Simulation summary

Q: What does PBEsol give for orthorhombic Ba3ZrTi2O9 in Pmm2 (uniaxial ε_[001] = +2%, ε⊥ = 0)?
A: The calculated smallest direct gap is 2.584 eV.

Q: What does HSE06@PBE give for monoclinic GeSiN2O in Cc (uniaxial strain ∥ [010]: +1%)?
A: The calculated smallest direct gap is 5.402 eV.

Task: estimate the HSE06@PBE result for wurtzite ZnO in P63mc (+2% uniaxial strain along [11-20]).
Answer: calculated smallest direct gap 2.409 eV
In the lab, unstrained ZnO (wurtzite, P63mc) shows a band gap of 3.2 eV.

Task: estimate the rSCAN result for CuAu2TeS3I in Cm.
Answer: calculated smallest direct gap 0.865 eV

Q: What does rev-vdW-DF2 give for monoclinic ordered Sn0.5Ge0.5S0.5Se0.5 in Pm ((001) biaxial strain, ε∥ = +2%, ε⊥ = 0)?
A: The calculated smallest direct gap is 1.036 eV.

Q: What does HSE06@PBE give for CdTeMoO6 in P-421m?
A: The calculated smallest direct gap is 4.759 eV.
As measured, it has a band gap of 3.59 eV (tetragonal).

Task: estimate the PBE result for YAlO3 in R-3c (+0.75% biaxial strain in the (0001) plane).
Answer: calculated smallest direct gap 5.090 eV

Task: estimate the GW (G₀W₀@PBE) result for orthorhombic ordered W0.5Mo0.5O3 in Pmm2.
Answer: calculated smallest direct gap 1.331 eV

Task: estimate the GLLB-SC result for tetragonal Mg3F2Br4 in I4/mmm ((001) biaxial strain, ε∥ = +2.4%, ε⊥ = 0).
Answer: calculated smallest direct gap 6.679 eV

Task: estimate the PBE+D3(BJ) result for MoW3S6Se2 in Cm (+1.6% uniaxial strain along [001]).
Answer: calculated smallest direct gap 1.385 eV

Task: estimate the HSE06@PBE result for monoclinic ordered WSe0.25S1.75 in Cm (under biaxial strain of -2.4% in the (100) plane).
Answer: calculated smallest direct gap 1.800 eV

Task: estimate the r2SCAN result for orthorhombic ordered Na1.5Li0.5ZnS2 in Imm2 (uniaxial strain ∥ [100]: +1.6%).
Answer: calculated smallest direct gap 2.127 eV

Task: estimate the LDA (VWN) result for hexagonal SnMoS4 in P-6m2 (under biaxial strain of -2% in the (0001) plane) (remark: doubtful: the gap is so narrow that the bands may be crossed or inverted).
Answer: calculated smallest direct gap 1.033 eV

Q: What does PBE0@PBE give for rhombohedral Y2O3 in R-3c ((11-20) biaxial strain, ε∥ = -2.4%, ε⊥ = 0)?
A: The calculated smallest direct gap is 7.067 eV.
When unstrained Y2O3 (Ia-3) is measured, the band gap is 5.6 eV (approximate).

Q: What does PBEsol give for orthorhombic K2GeAs2 in Ibam?
A: The calculated smallest direct gap is 0.873 eV.

Q: What does HSE06@PBE give for β-Ga2O3 in C2/m (+2.4% biaxial strain in the (001) plane, other dimensions held)?
A: The calculated smallest direct gap is 3.552 eV.
Experiment gives unstrained Ga2O3 (β, C2/m) a smallest direct gap of 4.9 eV (ARPES).

Task: estimate the LAK result for LuGaAl2O6 in R3.
Answer: calculated smallest direct gap 4.895 eV

Task: estimate the PW91 result for cubic K4SnS4 in P-43m.
Answer: calculated smallest direct gap 1.899 eV

Q: What does HSE06@PBE give for monoclinic ordered AsSbSe0.5Te2.5 in Cm?
A: The calculated smallest direct gap is 0.310 eV.

Q: What does HSE06@PBE give for Li2NbBiO6 in R3?
A: The calculated smallest direct gap is 3.028 eV.

Task: estimate the PBEsol result for hexagonal Zr2N2S in P6_3/mmc (under +0.75% shear between [1-100] and [11-20]).
Answer: calculated smallest direct gap 1.572 eV

Task: estimate the r2SCAN result for trigonal ordered Ge0.125Si0.875C in P3m1 (uniaxial strain ∥ [0001]: -1%).
Answer: calculated smallest direct gap 3.775 eV

Task: estimate the HSE06@PBE result for K2ClBr in P4/mmm.
Answer: calculated smallest direct gap 5.316 eV

Task: estimate the r2SCAN result for tetragonal SnO2 in P4_2/nmc (constrained to the ZrO2 lattice).
Answer: calculated smallest direct gap 1.760 eV
As measured, SnO2 (P42/mnm) has a band gap of 3.5 eV (n-type electrode).